Task: estimate the ωB97M-V//ωB97X-D3(BJ) result for gaseous RhCp(CO)(PF3) (name: carbonyl(cyclopentadienyl)(trifluorophosphine)rhodium).
Answer: root-mean-square radius of the excess electron's orbital at the optimized anion geometry 2.2 Å

Task: estimate the ωB97M-V//ωB97X-D3(BJ) result for gaseous AlMe2(OAc) (name: (acetato)dimethylaluminium) (remark: the ion is at best metastable).
Answer: root-mean-square radius of the excess electron's orbital at the optimized anion geometry 1.8 Å

Task: estimate the ωB97M-V//ωB97X-D3(BJ) result for gaseous InH3(AsH3) (name: (arsine)trihydridoindium).
Answer: root-mean-square radius of the excess electron's orbital at the optimized anion geometry 2.7 Å

Q: What does ωB97M-V//ωB97X-D3(BJ) give for gaseous SiF3(OPh) (name: trifluoro(phenoxy)silane) (remark: the ion is at best metastable)?
A: The root-mean-square radius of the excess electron's orbital at the optimized anion geometry is 1.8 Å.

Q: What does ωB97M-V//ωB97X-D3(BJ) give for gaseous GaEtCl (name: chloro(ethyl)gallium)?
A: The root-mean-square radius of the excess electron's orbital at the optimized anion geometry is 2.1 Å.

Q: What does ωB97M-V//ωB97X-D3(BJ) give for gaseous Te(vinyl)2 (name: divinyltellurium) (remark: the ion is at best metastable)?
A: The root-mean-square radius of the excess electron's orbital at the optimized anion geometry is 2.3 Å.

Task: estimate the ωB97M-V//ωB97X-D3(BJ) result for gaseous IrCl(PF3)2 (name: chlorobis(trifluorophosphine)iridium).
Answer: root-mean-square radius of the excess electron's orbital at the optimized anion geometry 2.0 Å

Q: What does ωB97M-V//ωB97X-D3(BJ) give for gaseous InMe2(NMe2) (name: (dimethylamido)dimethylindium)?
A: The root-mean-square radius of the excess electron's orbital at the optimized anion geometry is 2.4 Å.